When the (11-20) surface of Au2AgZn in R-3m (5.8 Å film) is calculated with HSE06 (remark: doubtful: it includes the strain energy of another functional's geometry), the surface energy is 0.90 J/m².
We ran mBEEF on a (010)-oriented orthorhombic Ti3Se surface in Cmcm (14.1-Å-thick slab) (remark: doubtful: it includes the strain energy of another functional's geometry) and found that its surface energy is 2.03 J/m².